Calculated properties

formula	case	theory	remark	result
silicon (Si)	Cd_Si defect, charge +1, spin 3/2, about Td symmetry, nucleus: Si with 4 Si at 2.33 to 2.36 Å, 3.89 Å from the atom with the most spin, mean of 12 alike	PBEsol on HSE06 geometries	the isotropic part lacks core polarization	isotropic HFCC of ²⁹Si 0.09 MHz; b(²⁹Si) (A∥ = a + 2b) -1.02 MHz
gaseous IrClBr3⁻	triplet, anion of: tribromochloroiridium	ωB97X-D3(BJ)	-	zero-point vibrational energy (ZPVE) 0.098 eV; lowest harmonic vibrational frequency 5 cm-1; maximum harmonic vibrational wavenumber 358 cm-1
interstitial H in a stack of orthorhombic Hf0.5Zr0.5O2 between TiN(111) electrodes	8.0 Å from the electrode's outer plane at interface 1, in the orthorhombic Hf0.5Zr0.5O2, 6.3×10¹³ per cm²	r2SCAN	one site in one model; includes a wider rearrangement of the stack; far spins add noise; only one void was searched; not checked against measurements	defect formation energy at the electrode Fermi level, referenced to H2 molecules 0.36 eV
extra Sb atom in amorphous fluorosilicate glass (SiOF) with 7% F	charge +1, Fermi level at mid-gap, mean over cells' lowest sites	DD-PBE0 on r2SCAN geometries	not checked against measurements; the glass is a bond-switching model	E_sol (ref. free Sb atom) 0.21 eV